Simulation summary

With VASP (PBEsol with hybrid band edges), we obtain for cubic GaN, doped with 10^16.5 cm⁻³ Mg, grown at 960 °C with anion share 1 and 10^−1 bar of hydrogen, annealed at 800 °C (remark: hydrogen from H2 or its compound with the anion, whichever gives it the lower chemical potential) an acceptor level of 0.127 eV.

With VASP (PBEsol), we obtain for sodium-doped Cu2O with a dopant concentration of 10^15 cm⁻³, annealed at 500 °C after growth at 500 °C, an anion share of 0.6 and a hydrogen partial pressure of 10^−2 bar (remark: hydrogen from H2 or its compound with the anion, whichever gives it the lower chemical potential) an acceptor level of 0.145 eV and a log10 of the compensating charge per cm³ of 12.75.